According to HSE06, the neutral V(Rb) defect in RbNaMg2P2 in P4mm (24-atom supercell, elemental reference states) (remark: doubtful: it includes the strain energy of another functional's geometry) has a defect formation enthalpy ΔHf of 2.48 eV.